zirconium disilicide in Cmcm, No. 63, freestanding [100]-oriented nanowire, 0.93 nm in diameter,, 15 atoms per repeat, as Zr5Si10 / RPBE on rescaled r2SCAN geometries (remark: partly reconstructed from the ideal cut; its moments gain little, and may vanish with more k-points) / g(E$_{F}$), electronic density of states per atom at the Fermi level: 0.464 states/(eV atom)
titanium disilicide in Cmcm, No. 63, freestanding [100]-oriented nanowire, 1.36 nm in diameter,, 36 atoms per repeat, as Ti12Si24 / RPBE on rescaled r2SCAN geometries (remark: functionals differ widely on its moments; its moments gain little, and may vanish with more k-points) / g(E$_{F}$), electronic density of states per atom at the Fermi level: 0.688 states/(eV atom)
nickel monoaluminide in Pm$\bar{3}$m, No. 221, Ga randomly substituted for Al, 25.0 per 100 lattice sites, or 50% of the Al sites / GGA-PBEsol / g(E$_{F}$), electronic density of states per atom at the Fermi level: 0.39 states/(eV atom)
Pt$_{2}$Al$_{3}$ in P$\bar{3}$m1, No. 164, freestanding [2$\bar{1}$$\bar{1}$0]-oriented nanowire, 0.76 nm in diameter,, 12 atoms per repeat, as Al7Pt5 / PBEsol + non-self-consistent spin-orbit coupling on rescaled r2SCAN geometries / g(E$_{F}$), electronic density of states per atom at the Fermi level: 0.434 states/(eV atom)
elemental rhodium in Fm$\bar{3}$m, No. 225, Nb randomly substituted for Rh, 5.8 per 100 lattice sites / GGA-PBEsol / g(E$_{F}$), electronic density of states per atom at the Fermi level: 1.2 states/(eV atom)
ruthenium monoaluminide in Pm$\bar{3}$m, No. 221, Mg randomly substituted for Ru, 11.8 per 100 lattice sites, or 24% of the Ru sites / GGA-PBEsol / g(E$_{F}$), electronic density of states per atom at the Fermi level: 0.34 states/(eV atom)
ScAl in Pm$\bar{3}$m, No. 221, freestanding [110]-oriented nanowire, 0.64 nm in diameter,, 8 atoms per repeat, as Al4Sc4 / PBEsol on rescaled r2SCAN geometries / g(E$_{F}$), electronic density of states per atom at the Fermi level: 1.03 states/(eV atom)
copper dialuminide in I4/mcm, No. 140, Pt randomly substituted for Cu, 2.9 per 100 lattice sites, or 9% of the Cu sites / LDA on PBEsol geometries / g(E$_{F}$), electronic density of states per atom at the Fermi level: 0.34 states/(eV atom)
Al$_{3}$Ir in P6$_{3}$/mmc, No. 194, isolated 0.77 nm thick (0001) slab, 6 atomic layers, both faces Al-terminated and cut 1.32 Å above the next Al/Ir layer / r²SCAN (remark: magnetic here, unlike the bulk, perhaps spuriously; another spin state competes) / g(E$_{F}$), electronic density of states per atom at the Fermi level: 0.303 states/(eV atom)
Pd$_{2}$Al$_{3}$ in P$\bar{3}$m1, No. 164, freestanding [2$\bar{1}$$\bar{1}$0]-oriented nanowire, 0.98 nm in diameter,, 20 atoms per repeat, as Al12Pd8 / RPBE on rescaled r2SCAN geometries / g(E$_{F}$), electronic density of states per atom at the Fermi level: 0.329 states/(eV atom)
CoSi in P213, randomly placed interstitial O atoms, 3.1 per 100 lattice sites, begun with parallel moments / r2SCAN on PBEsol geometries (remark: this functional tends to overestimate metals' moments) / g(E$_{F}$), electronic density of states per atom at the Fermi level: 0.21 states/(eV atom)
iridium in Fm$\bar{3}$m, No. 225, Cu randomly substituted for Ir, 12.0 per 100 lattice sites / GGA-PBEsol / g(E$_{F}$), electronic density of states per atom at the Fermi level: 0.95 states/(eV atom)
amorphous solid Rh$_{35}$Ti$_{65}$, melt-quenched / GGA-PBEsol (remark: a learned potential made the glass) / total DOS per atom at the Fermi energy: 1.1 states/(eV atom)
W2N in I41/amd, free-standing 0.48 nm diameter [001] nanowire, 12 atoms per repeat, as W8N4 / r²SCAN (remark: magnetic here, unlike the bulk, perhaps spuriously; functionals differ widely on its moments; another spin state competes) / smearing-broadened DOS(E$_{F}$) for an in-gap Fermi level: 0.0459 states/(eV atom)
Re in P63/mmc, free-standing 2.23 nm thick (0001) film, 10 atomic layers / RPBE on rescaled r2SCAN geometries / g(E$_{F}$), electronic density of states per atom at the Fermi level: 0.709 states/(eV atom)
zirconium(III) nitride in Fm$\bar{3}$m, No. 225, freestanding [100]-oriented nanowire, 1.03 nm in diameter,, 32 atoms per repeat, as Zr16N16 / RPBE on rescaled r2SCAN geometries / g(E$_{F}$), electronic density of states per atom at the Fermi level: 0.610 states/(eV atom)
HfSi2 in Cmcm, free-standing 1.3 nm diameter [100] nanowire, 30 atoms per repeat, as Hf10Si20 / RPBE on rescaled r2SCAN geometries (remark: partly reconstructed from the ideal cut) / g(E$_{F}$), electronic density of states per atom at the Fermi level: 0.479 states/(eV atom)
niobium monophosphide in I4$_{1}$md, No. 109, isolated 0.67 nm thick (100) slab, 4 atomic layers, with 2.6 Cl atoms/nm² adsorbed in an ordered layer on the top face / RPBE on rescaled r2SCAN geometries / DOS(E$_{F}$) normalised by the number of atoms in the conductor: 0.551 states/(eV atom)
Cu$_{2}$Al$_{3}$ in P$\bar{3}$m1, No. 164, chemical (antisite) disorder, long-range order parameter 0.75, where 1 is ordered and 0 random / GGA-PBEsol (remark: a cell changed shape, which a film might not allow) / g(E$_{F}$), electronic density of states per atom at the Fermi level: 0.30 states/(eV atom) / total energy per atom referenced to the perfect lattice: 0.069 eV atom⁻¹
gold dialuminide in Fm$\bar{3}$m, No. 225, isolated 2.9 nm thick (100) slab, 19 atomic layers, both faces Al-terminated / PBEsol + non-self-consistent spin-orbit coupling on rescaled r2SCAN geometries / g(E$_{F}$), electronic density of states per atom at the Fermi level: 0.359 states/(eV atom)
IrAl in Pm$\bar{3}$m, No. 221, randomly distributed N interstitials, 11.8 per 100 lattice sites, begun on the site that a DFT search chose / r2SCAN on PBEsol geometries (remark: the interstitials may not be on their most stable site; many interstitials left their starting site; not fully relaxed) / g(E$_{F}$), electronic density of states per atom at the Fermi level: 0.20 states/(eV atom)
diplatinum silicide in I4/mmm, No. 139, isolated 0.61 nm thick (112) slab, 3 atomic layers / RPBE on rescaled r2SCAN geometries / g(E$_{F}$), electronic density of states per atom at the Fermi level: 0.256 states/(eV atom)
aluminium in Fm$\bar{3}$m, No. 225, As randomly substituted for Al, 12.0 per 100 lattice sites / GGA-PBEsol / g(E$_{F}$), electronic density of states per atom at the Fermi level: 0.41 states/(eV atom)
amorphous solid Rh$_{35}$Ta$_{65}$, melt-quenched / GGA-PBEsol (remark: a learned potential made the glass) / total DOS per atom at the Fermi energy: 0.85 states/(eV atom)
Ni2Al3 in P-3m1, free-standing 0.85 nm diameter [2-1-10] nanowire, 17 atoms per repeat, as Al10Ni7 / r²SCAN / g(E$_{F}$), electronic density of states per atom at the Fermi level: 0.590 states/(eV atom)
copper in Fm$\bar{3}$m, No. 225, Zr randomly substituted for Cu, 12.0 per 100 lattice sites / GGA-PBEsol / g(E$_{F}$), electronic density of states per atom at the Fermi level: 0.45 states/(eV atom)
amorphous solid Ni$_{72}$Al$_{18}$O$_{10}$, melt-quenched, begun with parallel moments / GGA-PBEsol (remark: its elements have begun to separate, so it may depend on the cell's size; a learned potential made the glass) / total DOS per atom at the Fermi energy: 1.2 states/(eV atom)
nickel monosilicide in Pnma, No. 62, Ti randomly substituted for Ni, 3.1 per 100 lattice sites, or 6% of the Ni sites / LDA on PBEsol geometries / g(E$_{F}$), electronic density of states per atom at the Fermi level: 0.35 states/(eV atom)
Al$_{3}$Hf in I4/mmm, No. 139, isolated 2.35 nm thick (112) slab, D022 structure, 10 atomic layers / RPBE on rescaled r2SCAN geometries / g(E$_{F}$), electronic density of states per atom at the Fermi level: 0.419 states/(eV atom)
niobium disilicide in P6$_{2}$22, No. 180, isolated 0.43 nm thick (10$\bar{1}$1) slab, 11 atomic layers, both faces Si-terminated and cut 0.67 Å above the next Si layer / PBEsol on rescaled r2SCAN geometries (remark: the relaxation wasn't fully converged; functionals differ widely on its moments) / g(E$_{F}$), electronic density of states per atom at the Fermi level: 0.972 states/(eV atom)
rhodium monosilicide in Pnma, No. 62, isolated 0.46 nm thick (010) slab, 3 atomic layers / PBEsol on rescaled r2SCAN geometries (remark: functionals differ widely on its moments) / g(E$_{F}$), electronic density of states per atom at the Fermi level: 0.885 states/(eV atom)
titanium(III) nitride in Fm$\bar{3}$m, No. 225, W randomly substituted for Ti, 2.9 per 100 lattice sites, or 6% of the Ti sites / GGA-PBEsol / g(E$_{F}$), electronic density of states per atom at the Fermi level: 0.40 states/(eV atom)